Simulation summary

Ni₂Ge (space group Pnma, No. 62) (-3% biaxial strain in the (100) plane) was studied in PBEsol+SOC, where its DOS near E_F (about ±0.4 eV) equals 0.432 states/eV per atom.
TiCrCN (space group Pmmm, No. 47) was studied in r²SCAN+rVV10, where its DOS near E_F (about ±0.4 eV) equals 0.069 states/eV per atom and its largest local magnetic moment (spin contribution) equals 2.575 μB.
Within PBEsol, Cr₄FeMgO₈ (space group Imm2, No. 44) (+0.75% uniaxial strain along [100]) (remark: doubtful) is found to have a DOS near E_F (about ±0.4 eV) of 0.233 states/eV per atom and a spin polarization P close to the Fermi level of -97.61 %.
Pt₆Co₅Fe (space group Cmmm, No. 65) (-1.5% biaxial strain in the (001) plane) was studied in PBE, where its DOS near E_F (about ±0.4 eV) equals 1.139 states/eV per atom, its spin polarization P close to the Fermi level equals -56.45 %, its largest local magnetic moment (spin contribution) equals 2.966 μB, its total energy per atom referenced to zero strain equals 8.585 meV/atom and its mean in-plane normal stress in the tension-positive convention equals -6.764 GPa.
Within optB88-vdW, ReMo₃S₈ (space group Pmm2, No. 25) (-1% biaxial strain in the (010) plane) is found to have a DOS near E_F (about ±0.4 eV) of 0.233 states/eV per atom.
Within r²SCAN, Mo₅HfN₆ (space group C2/m, No. 12) is found to have a DOS near E_F (about ±0.4 eV) of 0.352 states/eV per atom.
Within PBE, Ta3Nb2VN6 (space group P3) (+2.4% biaxial strain in the (0001) plane, other dimensions held) is found to have a DOS near E_F (about ±0.4 eV) of 0.171 states/eV per atom, a total energy per atom referenced to zero strain of 26.66 meV/atom and a mean in-plane normal stress in the tension-positive convention of 15.11 GPa.
SrAsNO₂ (space group I4/mcm, No. 140) (on the lattice of SrSbNO2) was studied in LDA (remark: doubtful), where its DOS near E_F (about ±0.4 eV) equals 0.457 states/eV per atom.
SnZrS₄ (space group C2/m, No. 12) was studied in PBE+D3(BJ), where its DOS near E_F (about ±0.4 eV) equals 0.113 states/eV per atom.
Within PBEsol, GaIn₅Sb₆ (space group C2/m, No. 12) (remark: doubtful) is found to have a DOS near E_F (about ±0.4 eV) of 0.545 states/eV per atom.
Cu₁₁Ag₃Co₂ (space group P3m1, No. 156) (-2.4% uniaxial strain along [0001], other dimensions held) was studied in LDA, where its DOS near E_F (about ±0.4 eV) equals 0.505 states/eV per atom, its spin polarization P close to the Fermi level equals -36.62 %, its largest local magnetic moment (spin contribution) equals 1.481 μB, its total energy per atom referenced to zero strain equals 6.962 meV/atom and its σ_uniaxial (tensile > 0) equals -7.769 GPa.
Within rSCAN, GaAgCo (space group P3m1, No. 156) (no spin) is found to have a DOS near E_F (about ±0.4 eV) of 0.850 states/eV per atom and an energy difference ΔE relative to the calculation started from ferromagnetic (FM) order of 323.2 meV per Co atom.
Bi₃Sn₂In₃Au₇ (space group P3m1, No. 156) was studied in PBE, where its DOS near E_F (about ±0.4 eV) equals 0.427 states/eV per atom.
Ga₄Ti₅ (space group P6₃/mcm, No. 193) (+3% uniaxial strain along [0001]) was studied in LAK, where its DOS near E_F (about ±0.4 eV) equals 0.958 states/eV per atom.
Ta2V3Si (space group P63/mmc) (+4.5% biaxial strain in the (0001) plane) was studied in r²SCAN, where its DOS near E_F (about ±0.4 eV) equals 0.967 states/eV per atom and its mean in-plane normal stress in the tension-positive convention equals 9.517 GPa.
TiTa₃Si₈ (space group C222, No. 21) (+2.4% uniaxial strain along [010]) was studied in PBEsol, where its DOS near E_F (about ±0.4 eV) equals 0.314 states/eV per atom, its total energy per atom referenced to zero strain equals 7.689 meV/atom and its σ_uniaxial (tensile > 0) equals 7.271 GPa.